Formula	Symmetry	Theory	Result
orthorhombic ordered Ta0.5Nb0.5N	#44	DFT (LDA)	ρ 11.93 g/cc; mean NN distance 2.196 angstrom; unit-cell edge length a 2.873 angstrom; b-axis lattice constant 2.874 angstrom; length of lattice vector c 10.18 angstrom; average N-site bond length (6 nearest neighbors) 2.209 angstrom
monoclinic titanium orthosilicate	#3	DFT-r2SCAN	shortest center-to-vertex distance in the Si coordination polyhedron 1.616 angstrom; longest Si–X distance (X = first-shell neighbor) 1.635 angstrom